Simulation summary

Compound; Symmetry; Case; Functional; Remark; Mean electron mass [electron masses]
SnGeO4; P-421m, tetragonal; -; PBE+U; -; 0.18
beta-Na3SbS4; -; -; PBEsol+D3(BJ); -; 0.72
Sr3Hf2PbO9; P-3m1, trigonal; -; r2SCAN; -; 0.56
Li2GeMoO6; R-3, rhombohedral; at 2 GPa; rSCAN; doubtful; 1.59
NaBiPb2O6; P4mm, tetragonal; lattice fixed to that of NaBiZr2O6; r2SCAN; -; 0.23
LiReO4; Fd-3m, cubic; -; r2SCAN; doubtful; 3.77
Pb2ZrTiO6; I4/m, tetragonal; -; PBEsol; doubtful; 0.79
Ge3Si3N8; P-6, hexagonal; -; PBE; -; 0.36
SnSi7C8; P3m1, trigonal; ε_biax = -2.4% in the (0001) plane; GFN1-xTB (tight binding); -; 0.82
HfTi3O8; C2/m, monoclinic; -; PBE; doubtful; 0.97
GeSiO4; I-4, tetragonal; ε_biax = -2.4% in the (110) plane; PBEsol; -; 0.54
CdZn5S4Se2; P3m1, trigonal; uniaxial ε_[1-100] = +1.6%, ε_⊥ = 0; PBE; -; 0.13
monoclinic MgWO4; -; ε_biax = +1.6% in the (100) plane; r2SCAN; -; 2.33
Ga6Te2Se3S; Cm, monoclinic; -; LDA; -; 0.14
BVO4; I-4, tetragonal; -; PBE; -; 2.69
SnGeS4; I-4, tetragonal; +0.8% strain applied along the [100] axis; PBE; -; 0.38
K2SnCl6; P21/c, monoclinic; -; SCAN; -; 0.78
Sb2SeTe2; -; nanosheet, biaxially strained in plane by +0.75%; PBE; -; 0.10
HfSiO4; Cmmm, orthorhombic; [010], [100] shear strain component = +3%; PBEsol; -; 0.53
Li2PbO2; C2/c; -; revPBE; -; 0.65
PbSbS2Br; C2/m, monoclinic; +1% strain applied along the [100] axis; WC; -; 0.29
W2Mo2S3Se5; P3m1; -0.75% biaxial strain in the (0001) plane; PBE+D3(BJ); -; 0.52
MgZn2O3; P3m1; -; LDA+U; -; 0.23
Cu5Cl4Br; I4/mmm; -; r2SCAN; -; 0.27
NaYF4; R-3m, rhombohedral; -; PBE; -; 0.57
Cs2ClBr; C2/m, monoclinic; -; PBE; -; 0.41
Ta3VO10; Pm, monoclinic; ε_biax = +3% in the (001) plane; PBE; doubtful; 3.83
BaSrTi2O6; P4/mmm, tetragonal; +1.2% strain applied along the [100] axis; r2SCAN; -; 0.62
YSc2In3N6; Cm, monoclinic; +2.4% (001) biaxial strain, out-of-plane dimension fixed; PBE; -; 0.17
LiCuIn2Te4; I-4; +2% biaxial strain in the (001) plane; optB88-vdW; -; 0.09
Al4As3Sb; R3m, rhombohedral; ε_biax = +2.4% in the (10-10) plane; PBEsol; doubtful; 0.09
Pb3HfTi2O9; Cmmm, orthorhombic; at 4 GPa; r²SCAN+rVV10; doubtful; 0.76